Au7K4Mg in No. 164, (0001) facet
functional: the study of a molecule's splitting in DFT (RPBE, on a path from the gas that only a learned potential relaxed)
remark: on (0001)
activation barrier Ea for dissociating gaseous O2 on the surface, calculated with the RPBE functional: 0.00 eV

CoPdPt in No. 166, (0001) facet
functional: RPBE
remark: on the Pd side of (0001), next to Pd
activation barrier Ea for dissociating gaseous O2 on the surface, calculated with the RPBE functional: 0.58 eV
RPBE energy barrier for O2 dissociation from the molecularly adsorbed state: 0.84 eV
RPBE transition-state energy for O2 dissociation: 0.58 eV
RPBE dissociative adsorption energy of O2 (adjacent fragments): -1.06 eV

CoPdPt2 in No. 166, (0001) facet
functional: RPBE
remark: on the Pd side of (0001), next to Pd
activation barrier Ea for dissociating gaseous O2 on the surface, calculated with the RPBE functional: 0.67 eV
RPBE energy barrier for O2 dissociation from the molecularly adsorbed state: 0.85 eV
RPBE transition-state energy for O2 dissociation: 0.67 eV
RPBE dissociative adsorption energy of O2 (adjacent fragments): -0.94 eV